Calculations on Cl substituting for F in CaTiF6 [Fm-3m] (1 in 24) with SevenNet-l3i5 (machine-learned potential) yield a substitutional energy of 2.71 eV.
Calculations on GaBP2 [P-4m2, No. 115] with B3LYP yield a calculated maximum gap around the Fermi energy of 1.724 eV and a calculated highest occupied to lowest unoccupied eigenvalue gap of 1.724 eV.
Calculations on a (100) film of Rb2NiH4 (≈9-Å-thick layer with the outermost H substituted by F, indices in the ordered crystal's lattice basis) with HSE12 yield a calculated band-gap energy of 4.10 eV.
With vdW-DF-C09, we obtain for neutral antisite La on the Al sublattice in LaPd4ZnAl2 [R-3m, No. 166] (supercell of 32 atoms) an electronic density of states near the Fermi level (within about 0.4 eV) of 0.466 states/eV per atom.
With HSE, we obtain for the (100) surface of Ba2InO3Br [P4/nmm] (8.5 Å film) an average nearest-neighbour interatomic distance of 2.408 Å, a slab thickness between the outermost nuclei of 7.216 Å and a shortest nearest-neighbor distance of 2.036 Å.
Calculations on a Br substitutional on Te in Zr6VTe2 [P-62m, No. 189] (dopant: Br, 25%) with rev-vdW-DF2 yield an electronic density of states near the Fermi level (within about 0.4 eV) of 0.955 states/eV per atom.
With r2SCAN+SOC, we obtain for a Si substitutional on Ge in La3In4Ge [I4/mcm, No. 140] (1/4 substitution) an electronic density of states near the Fermi level (within about 0.4 eV) of 0.613 states/eV per atom.
With r2SCAN+rVV10, we obtain for the (010) surface of Pb6S2SeTe3 [C2/m] (13.2 Å film) a surface energy γ of 0.46 J/m².
Calculations on CaCd3Zn2N2As2 [Pm, No. 6] with GGA-PBEsol yield a mean atomic volume of 17.8 Å³ per atom.
With GGA-PBEsol, we obtain for Au12Ge [Im-3, No. 204] a mean atomic volume of 17.4 Å³ per atom.
With r²SCAN, we obtain for a Sc substitutional on Zr in ordered Zr0.5Ti0.5PdCuIn [P-4m2, No. 115] (1/4 substitution) a substitutional energy of -0.33 eV.
With HSE, we obtain for a Hg substitutional on In in MgSc2In [P4/mmm, No. 123] (1/8 substitution) an electronic density of states near the Fermi level (within about 0.4 eV) of 0.538 states/eV per atom.
Calculations on Sr2CaIr [Pnma, No. 62] with GGA-PBEsol yield an elastic Debye temperature θ_D of 190.9 K.
With DFT-LDA, we obtain for a (110) film of Sc2HfCu (thickness ≈ 9 Å, indices referred to the ordered cell) an E_vac − E_F of 2.90 eV.
Calculations on a sheet of GaSF [Pnnm, No. 58] (1-layer-thick film) with rVV10 yield an EA of 5.10 eV.
With GGA-PBEsol, we obtain for a neutral vacancy on the Zn sublattice (site 4 of 4) in Rh2PdZn9 [P4/mmm, No. 123] (48-atom supercell, referenced to the pure elements) a formation enthalpy of 1.00 eV.